DFT results

tetragonal Ag3PdLa4 in No. 123, cadmium-for-palladium substitution, substitution level 1/4 by AM05 → density of electronic states g(E) within roughly 0.4 eV on either side of the Fermi level 1.017 states/eV per atom
copper molybdate-III in No. 2 by PBEsol+U (remark: not the ground state) → density of electronic states g(E) within roughly 0.4 eV on either side of the Fermi level 0.000 states/eV per atom, highest spin magnetic moment among all atomic sites 0.751 Bohr magnetons
hexagonal Ir3Ca5O12 in No. 189, gallium-for-calcium substitution (6-fold site), substitution level 1/10 by GGA-PBEsol → density of electronic states g(E) within roughly 0.4 eV on either side of the Fermi level 0.531 states/eV per atom
trigonal Al3CuNi in No. 156, neutral antisite copper on the aluminum sublattice (next to 6 Al, 3 Cu and 3 Ni), supercell size: 30 atoms by GGA-PBEsol → density of electronic states g(E) within roughly 0.4 eV on either side of the Fermi level 0.223 states/eV per atom
cubic HfScBa2O6 in No. 225 by HLE17 → density of electronic states g(E) within roughly 0.4 eV on either side of the Fermi level 0.730 states/eV per atom
tetragonal Ir5Sc2P2 in No. 123, neutral iridium self-interstitial, supercell size: 36 atoms by GGA-PBEsol → density of electronic states g(E) within roughly 0.4 eV on either side of the Fermi level 0.376 states/eV per atom
In3AlAs4 in R-3m, Sb substituting for In (site 2 of 2), 1 in 12 by r2SCAN meta-GGA → density of electronic states g(E) within roughly 0.4 eV on either side of the Fermi level 0.424 states/eV per atom
orthorhombic Pd2Ta in No. 71, silver-for-palladium substitution, substitution level 1/18 by optPBE-vdW → density of electronic states g(E) within roughly 0.4 eV on either side of the Fermi level 0.580 states/eV per atom